Calculated properties

With PBE, we obtain for AlGaZnO4 (R3m, #160) (+1.5% uniaxial strain parallel to [11-20]) a calculated energy gap of 1.7 eV.

Calculations on Hf2SSe3 (P3m1) (-0.5% biaxial strain in the (0001) plane) with optB88-vdW yield an elastic strain energy of 0.567 meV atom⁻¹ and a direction-averaged in-plane stress σip (positive for tension) of -0.741 GPa.

With PBE, we obtain for PtNi2CoAl2 (P4mm) a volumetric mass density of 9.469 g/cm3, a ⟨dNN⟩ of 2.485 Å, a unit-cell parameter a of 2.865 Å and a mean bond length between the Co site and its 14 nearest neighbours of 2.719 Å.

With r2SCAN, we obtain for a 2D sheet of In6Se5S (+2% uniaxial strain along the shortest lattice vector) a conduction band minimum below the vacuum level of 4.4 eV.